Computed values

crystal, case, theory, remark, result
InGaZnO4 in a low-density amorphous state at 5.24 g/cm³, "Ga atom (bonded to 4 O; 3.59 Å from the defect) at interstitial H (charge -1; as a hydroxyl; nearest metals Zn at 2.4 Å, In at 2.6 Å, In at 3.0 Å, Ga at 3.2 Å and Ga at 3.2 Å)", r²SCAN, "such values missed their lab check; a learned potential made the glass; metals trap two of the electrons, and in HSE06 such forms are almost never as stable as charge +1; includes a lasting rearrangement of the glass", ⁷¹Ga quadrupole coupling constant (C_Q) 19.6 MHz; EFG asymmetry parameter η 0.22
amorphous In-Ga-Zn oxide (In:Ga:Zn = 5:1:6), "Ga atom (bonded to 4 O; 3.65 Å from the defect) at an O vacancy (charge +2; the missing O was bonded to 2 In and 1 Zn; nearest metals Zn at 2.1 Å, In at 2.4 Å, In at 2.4 Å, Zn at 3.0 Å and In at 3.3 Å)", HSE06 on r2SCAN geometries, such values missed their lab check; a learned potential made the glass; includes a lasting rearrangement of the glass, ⁷¹Ga quadrupole coupling constant (C_Q) -18.9 MHz
amorphous Ga-Zn oxide (Ga:Zn = 2:1), "Ga atom (bonded to 4 O at 1.83 to 1.85 Å), defect-free, quenched sample 1", HSE06 on r2SCAN geometries, such values missed their lab check; a learned potential made the glass, ⁷¹Ga quadrupole coupling constant (C_Q) -11.2 MHz
amorphous InGaZnO_x (In/Ga/Zn molar ratio 3/1/2), "Ga atom (bonded to 4 O; 3.58 Å from the defect) at an O vacancy (charge +2; the missing O was bonded to 1 In and 2 Zn; nearest metals Zn at 2.2 Å, In at 2.6 Å, Zn at 2.9 Å, Zn at 3.2 Å and In at 3.2 Å)", r²SCAN, such values missed their lab check; a learned potential made the glass, ⁷¹Ga quadrupole coupling constant (C_Q) -12.6 MHz; EFG asymmetry parameter η 0.65
amorphous In-Ga-Zn oxide (In:Ga:Zn = 10:1:1), "Ga atom (bonded to 4 O; 3.70 Å from the defect) at interstitial H (charge -1; as H on metal; nearest metals In at 1.8 Å, In at 2.1 Å, In at 2.9 Å, In at 2.9 Å and In at 3.2 Å)", r²SCAN, such values missed their lab check; a learned potential made the glass; usually not the lowest form at this charge, ⁷¹Ga quadrupole coupling constant (C_Q) -9.9 MHz; EFG asymmetry parameter η 0.21
amorphous In-Ga-Zn oxide (In:Ga:Zn = 2:3:1), "Ga atom (bonded to 5 O; 2.74 Å from the defect) at an O vacancy holding one H (charge -1; as H on metal; the missing O was bonded to 1 In and 2 Ga; nearest metals Ga at 1.6 Å, Ga at 2.2 Å, In at 2.5 Å, Ga at 2.7 Å and Ga at 3.5 Å)", HSE06 on r2SCAN geometries, "such values missed their lab check; a learned potential made the glass; it may ionize in a larger cell; metals trap two of the electrons, and in HSE06 such forms are almost never as stable as charge +1", ⁷¹Ga quadrupole coupling constant (C_Q) 10.7 MHz
amorphous InGaZnO_x (In/Ga/Zn molar ratio 2/1/2), "Ga atom (bonded to 4 O; 3.66 Å from the defect) at an O vacancy (charge +2; the missing O was bonded to 3 In; nearest metals In at 2.2 Å, In at 2.9 Å, In at 3.0 Å, Zn at 3.1 Å and Ga at 3.6 Å)", r²SCAN, such values missed their lab check; a learned potential made the glass, ⁷¹Ga quadrupole coupling constant (C_Q) 20.9 MHz; EFG asymmetry parameter η 0.60
a-InGaO (In:Ga = 1:1), "Ga atom (bonded to 5 O; 3.42 Å from the defect) at an O vacancy (charge +2; the missing O was bonded to 2 In and 1 Ga; nearest metals In at 2.2 Å, In at 2.4 Å, Ga at 2.8 Å, Ga at 3.1 Å and Ga at 3.4 Å)", LAK on r2SCAN geometries, such values missed their lab check; a learned potential made the glass; includes a lasting rearrangement of the glass, ⁷¹Ga quadrupole coupling constant (C_Q) -18.5 MHz
non-crystalline Ga2O3, "Ga atom (bonded to 5 O at 1.83 to 2.06 Å), quenched, defect-free, sample ID 3", r2SCAN with semicore states, such values missed their lab check; a learned potential made the glass, ⁷¹Ga quadrupole coupling constant (C_Q) -12.0 MHz
amorphous InGaZnO_x (In/Ga/Zn molar ratio 3/2/1), "Ga atom (bonded to 4 O; 3.41 Å from the defect) at an O vacancy (charge 0; the missing O was bonded to 2 In and 1 Ga; nearest metals In at 1.8 Å, In at 2.3 Å, Ga at 2.6 Å, Ga at 3.0 Å and Ga at 3.3 Å)", LAK on r2SCAN geometries, "such values missed their lab check; a learned potential made the glass; it may ionize in a larger cell; the sign means little, as η is near 1", ⁷¹Ga quadrupole coupling constant (C_Q) -9.2 MHz
amorphous InGaZnO_x (In/Ga/Zn molar ratio 1/1/2), "Ga atom (with a share of the trapped electrons; neighbours O at 1.88, 1.88 and 1.93 Å; nearest metal Ga at 2.68 Å; 1.57 Å from the defect) at an O vacancy (charge 0; the missing O was bonded to 2 Ga and 1 Zn; nearest metals Ga at 1.6 Å, Ga at 1.6 Å, Zn at 2.4 Å, Zn at 3.2 Å and Zn at 3.6 Å)", LAK on r2SCAN geometries, such values missed their lab check; a learned potential made the glass, ⁷¹Ga quadrupole coupling constant (C_Q) -16.4 MHz; EFG asymmetry parameter η 0.73
amorphous In-Ga oxide (In:Ga = 2:1), "Ga atom (bonded to 5 O; 3.88 Å from the defect) at interstitial H (charge -1; as a hydroxyl; nearest metals Ga at 2.3 Å, In at 2.6 Å, Ga at 2.7 Å, In at 3.0 Å and Ga at 3.5 Å)", LAK on r2SCAN geometries, "such values missed their lab check; a learned potential made the glass; it may ionize in a larger cell; metals trap two of the electrons, and in HSE06 such forms are almost never as stable as charge +1; includes a lasting rearrangement of the glass", ⁷¹Ga quadrupole coupling constant (C_Q) -24.5 MHz
a-GaZnO (Ga:Zn = 1:5), "Ga atom (bonded to 4 O; 2.46 Å from the defect) at interstitial H (charge -1; as a hydroxyl; nearest metals Zn at 2.3 Å, Zn at 2.4 Å, Ga at 2.5 Å, Zn at 2.5 Å and Zn at 2.6 Å)", r²SCAN, "such values missed their lab check; a learned potential made the glass; it may ionize in a larger cell; metals trap two of the electrons, and in HSE06 such forms are almost never as stable as charge +1; includes a lasting rearrangement of the glass", ⁷¹Ga quadrupole coupling constant (C_Q) 19.9 MHz; EFG asymmetry parameter η 0.75
a-InGaO (In:Ga = 1:2), "Ga atom (bonded to 6 O; 3.91 Å from the defect) at an O vacancy holding one H (charge -1; as H on metal; the missing O was bonded to 1 In and 3 Ga; nearest metals In at 2.0 Å, Ga at 2.1 Å, Ga at 2.2 Å, Ga at 2.4 Å and Ga at 3.2 Å)", HSE06 on r2SCAN geometries, "such values missed their lab check; a learned potential made the glass; metals trap two of the electrons, and in HSE06 such forms are almost never as stable as charge +1", ⁷¹Ga quadrupole coupling constant (C_Q) 29.1 MHz
amorphous InGaZnO_x (In/Ga/Zn molar ratio 2/1/3), "Ga atom (bonded to 5 O at 1.87 to 2.19 Å), quenched, defect-free, sample ID 2", r²SCAN, "such values missed their lab check; a learned potential made the glass; the sign means little, as η is near 1", ⁷¹Ga quadrupole coupling constant (C_Q) -16.7 MHz; EFG asymmetry parameter η 1
amorphous In-Ga-Zn oxide (In:Ga:Zn = 2:1:1), "Ga atom (neighbours O at 1.82, 1.88 and 1.88 Å; H at 1.64 Å; nearest metal Zn at 3.06 Å; 1.64 Å from the defect) at an O vacancy holding one H (charge +1; as H on metal; the missing O was bonded to 1 In, 1 Ga and 1 Zn; nearest metals Ga at 1.7 Å, Zn at 2.1 Å, In at 2.1 Å, In at 3.6 Å and In at 3.8 Å)", LAK on r2SCAN geometries, such values missed their lab check; a learned potential made the glass, ⁷¹Ga quadrupole coupling constant (C_Q) -12.5 MHz; EFG asymmetry parameter η 0.44